Computed values

We ran r2SCAN+rVV10 on the etch step (*O)2SiF2 + PF5(g) → (*O)SiF3 + *OPF4 (PF5 breaking the Si-O back bond) on OH-terminated α-quartz SiO2(0001) (geminal silanols, 9.7 OH/nm²) (in-plane cell area of 1.44 nm²) and found that its μ_⊥(products adsorbed) − μ_⊥(initial surface) per cell, positive toward the vacuum is -0.11 e Å.